DFT results

optB86b-vdW run on intermetallic AgCuSn (#216) finished: density of states within about 0.2 eV of the Fermi level = 0.359 states/eV per atom, mean Fermi velocity = 11.53 10⁵ m/s